YInGa2Al2N6 (Cm)
functional: HSEsol
remark: doubtful: it includes the strain energy of another functional's geometry
formation energy referenced to the Cm phases of InGaAlN3 and YGaAlN3: 6.138 meV/atom